First-principles data

S substituting for Sc in an off-center position in scandium trialuminide (Pm-3m) was studied in LAK + defect scattering theory (remark: not checked against measurements), where its Δρ0/c in the dilute limit equals 21.5 μΩ cm per at.%. N substituting for Al in an off-center position in Re2Al (I4/mmm) was studied in r2SCAN + defect scattering theory (remark: not checked against measurements), where its isotropic average of the dilute-limit defect resistivity per at.% equals 22.8 μΩ cm per at.%, its Δρ0,a/c in the dilute limit equals 21.0 μΩ cm per at.% and its residual resistivity increase per at.% of defects along [001], dilute limit equals 26.5 μΩ cm per at.%.